- the reaction HCHO* → HCO* + H* on Mo(110) precovered with 8.9 Cl per nm², 1.12 nm² cell: harmonic transition-state theory on optB88-vdW//rev-vdW-DF2 (remark: the same calculation in rev-vdW-DF2 missed its lab check on clean surfaces' barriers; the layer rearranges into a higher form than its reference, and a lower one may exist; any barrier to entering the layer is left out) log10 of the reaction probability per collision from the gas (300 °C, if the layer doesn't block it) -4.9
- Cl-transfer step from adsorbed RhCl(PF₃)₂ to the Rh(100) surface, RhCl(PF₃)₂* → Rh(PF₃)₂* + Cl*: harmonic transition-state theory on r2SCAN+rVV10//rev-vdW-DF2 (remark: the same calculation in rev-vdW-DF2 missed its lab check on barriers; it probably has a faster way to split) log10 of the reaction probability per collision from the gas (300 °C) 0.0
- reaction Ru(CH2CHCH2)2(cod)* → Ru(CH2CHCH2)(CH2CCH2)(cod)* + H* on Ru(0001) precovered with 10.1 H per nm², 1.59 nm² cell, cod: 1,5-cyclooctadiene: harmonic transition-state theory on optB88-vdW//rev-vdW-DF2 (remark: the same calculation in rev-vdW-DF2 missed its lab check on clean surfaces' barriers; the search may have missed a lower arrangement of the layer; any barrier to entering the layer is left out; may be too fast, as any rise to the separated fragments isn't counted) log10 of the reaction probability per collision from the gas (300 °C, if the layer doesn't block it) -0.2
- reaction RuCp2* → Ru(Cp)* + (Cp)* on Al-terminated RuAl(100) precovered with 16.1 H per nm², supercell area of 1.61 nm²: harmonic transition-state theory on rev-vdW-DF2 (remark: this method missed its lab check on clean surfaces' barriers; any barrier to entering the layer is left out; the saddle is mainly another motion than the bond's breaking; may be too fast, as any rise to the separated fragments isn't counted) log10 of the reaction probability per collision from the gas (300 °C, if the layer doesn't block it) -1.4
- surface reaction Si₂Cl₆* → SiCl₂SiCl₃* + Cl* on silicon-terminated Mo₃Si(110) precovered with 3.0 PF₃/nm², supercell area of 1.35 nm²: harmonic transition-state theory on r2SCAN+rVV10//rev-vdW-DF2 (remark: the same calculation in rev-vdW-DF2 missed its lab check on clean surfaces' barriers; the layer rearranges into a higher form than its reference, and a lower one may exist; any barrier to entering the layer is left out; may be too fast, as any rise to the separated fragments isn't counted) log10 of the reaction probability per collision from the gas (300 °C, if the layer doesn't block it) -4.1
- CO₂* → CO* + O* over Ir(211) with a CO precoverage of 7.3 per nm², supercell area of 1.09 nm²: harmonic transition-state theory on rev-vdW-DF2 (remark: this method missed its lab check on clean surfaces' barriers; the layer has a lower arrangement that the search missed; the barrier may be too high, as the path starts above the reactants' lowest state; counts from the reactant's rearranged layer) log10 of the reaction probability per collision from the gas (300 °C, if the layer doesn't block it) -7.9
- the reaction TaI5* → TaI4* + I* on Si-terminated TaSi2(10-12) precovered with 6.5 I per nm², 1.53 nm² cell: harmonic transition-state theory on RPBE//rev-vdW-DF2 (remark: the surface itself rearranges; the search may have missed a lower arrangement of the layer; the barrier may be too low, as DFT didn't follow the whole path; may be too fast, as any rise to the separated fragments isn't counted) log10 of the reaction probability per collision from the gas (300 °C, if the layer doesn't block it) -18.6
- reaction Co(iPr-dad)2* → Co(CH3CH(CH3)NCHCNCH(CH3)CH3)(iPr-dad)* + H* on Co/Si-terminated CoSi(100) precovered with 20.5 Co per nm², 1.56 nm² cell, iPr-dad: 1,4-diisopropyl-1,4-diazabutadiene: harmonic transition-state theory on RPBE//rev-vdW-DF2 (remark: the surface itself rearranges; may include the slab's own magnetism; DFT didn't follow the whole path; may be too fast, as any rise to the separated fragments isn't counted) log10 of the reaction probability per collision from the gas (300 °C) -11.8